Computed values

1. gas-phase dissociation nHexNH2 → NH2CH2CH2CH2CH2 + C2H5, parent molecule: hexylamine: r2SCAN-D4//ωB97X-D3(BJ) (remark: not checked against measurements) bond dissociation energy at 0 K 3.32 eV
2. gas-phase dissociation Cu(dmap)2 → Cu(dmap) + dmap, dmap: 1-dimethylamino-2-propoxo: PBE0-D3(BJ)//ωB97X-D3(BJ) (remark: not checked against measurements) bond dissociation energy at 0 K 3.64 eV
3. gas-phase RhOI fragmenting into RhO and atomic iodine: PBE0-D3(BJ)//ωB97X-D3(BJ) (remark: not checked against measurements) bond dissociation energy at 0 K 2.33 eV
4. the gas-phase dissociation Co(allyl)(CO)2 → Co(CO)2 + allyl: PBE0-D3(BJ)//ωB97X-D3(BJ) (remark: not checked against measurements) bond dissociation energy at 0 K 2.44 eV
5. gas-phase dissociation AlMeF2 → AlMeF + F: B2GP-PLYP-D3(BJ)//ωB97X-D3(BJ) (remark: not checked against measurements) bond dissociation energy at 0 K 6.77 eV
6. gas-phase dissociation Ni(EtCp)(OH) → Ni(EtCp) + OH: B2GP-PLYP-D3(BJ)//ωB97X-D3(BJ) (remark: not checked against measurements) bond dissociation energy at 0 K 3.56 eV
7. gas-phase dissociation WO2(NMe2) → WO(NMe2) + O: B2GP-PLYP-D3(BJ)//ωB97X-D3(BJ) (remark: not checked against measurements) bond dissociation energy at 0 K 7.73 eV
8. gas-phase dissociation BHEt2 → BEt2 + H: B2GP-PLYP-D3(BJ)//ωB97X-D3(BJ) (remark: not checked against measurements) bond dissociation energy at 0 K 4.33 eV
9. gas-phase NH₂OH fragmenting into HONH and atomic hydrogen, parent molecule: hydroxylamine: B2GP-PLYP-D3(BJ)//ωB97X-D3(BJ) (remark: not checked against measurements) bond dissociation energy at 0 K 3.48 eV
10. gas-phase dissociation SeH(SMe) → Se(SMe) + H: CCSD(T)//ωB97X-D3(BJ) (remark: not checked against measurements) bond dissociation energy at 0 K 2.78 eV
11. ScCl₃(PH₃)(g) dissociating to ScCl₃(g) and PH₃(g): B2GP-PLYP-D3(BJ)//ωB97X-D3(BJ) (remark: not checked against measurements) bond dissociation energy at 0 K 1.03 eV
12. gas-phase SeO₂ fragmenting into SeO and atomic oxygen: r2SCAN-D4//ωB97X-D3(BJ) (remark: not checked against measurements) bond dissociation energy at 0 K 4.10 eV
13. gas-phase SnHBr fragmenting into SnBr and atomic hydrogen: r2SCAN-D4//ωB97X-D3(BJ) (remark: not checked against measurements) bond dissociation energy at 0 K 2.44 eV
14. gas-phase RuOI₂ fragmenting into RuOI and atomic iodine: ωB97M-V//ωB97X-D3(BJ) (remark: not checked against measurements; unsure, as CCSD(T) disagrees; a ground state's spin is unsure) bond dissociation energy at 0 K 2.25 eV
15. gas-phase dissociation BMe2(NEtMe) → BMe2 + NEtMe: B2GP-PLYP-D3(BJ)//ωB97X-D3(BJ) (remark: not checked against measurements) bond dissociation energy at 0 K 5.20 eV
16. the gas-phase dissociation [LiH]2 → LiH + LiH: r2SCAN-D4//ωB97X-D3(BJ) (remark: not checked against measurements) bond dissociation energy at 0 K 1.94 eV
17. gas-phase dissociation HfMe(NMe2) → Hf(NMe2) + CH3: PBE0-D3(BJ)//ωB97X-D3(BJ) (remark: not checked against measurements; the spin-orbit correction may lower a closed shell slightly too much) bond dissociation energy at 0 K 2.97 eV
18. gas-phase dissociation InH(OMe) → In(OMe) + H: CCSD(T)//ωB97X-D3(BJ) (remark: not checked against measurements) bond dissociation energy at 0 K 0.81 eV
19. gas-phase CoOCl₂ fragmenting into CoOCl and atomic chlorine: CCSD(T)//ωB97X-D3(BJ) (remark: not checked against measurements; some of this molecule's thresholds have a large triples correction) bond dissociation energy at 0 K 1.86 eV
20. gas-phase dissociation WF5(OEt) → WF4(OEt) + F: B2GP-PLYP-D3(BJ)//ωB97X-D3(BJ) (remark: not checked against measurements) bond dissociation energy at 0 K 5.03 eV
21. gas-phase dissociation TeEtCl → TeEt + Cl: r2SCAN-D4//ωB97X-D3(BJ) (remark: not checked against measurements) bond dissociation energy at 0 K 2.68 eV
22. gas-phase dissociation TaCl(NMe2) → TaCl + NMe2: r2SCAN-D4//ωB97X-D3(BJ) (remark: not checked against measurements; a ground state's spin is unsure) bond dissociation energy at 0 K 4.44 eV
23. the gas-phase dissociation TaMeCl2 → TaMeCl + Cl: PBE0-D3(BJ)//ωB97X-D3(BJ) (remark: not checked against measurements; a ground state's spin is unsure) bond dissociation energy at 0 K 5.08 eV
24. gas-phase WHCl fragmenting into WH and atomic chlorine: CCSD(T)//ωB97X-D3(BJ) (remark: not checked against measurements) bond dissociation energy at 0 K 4.30 eV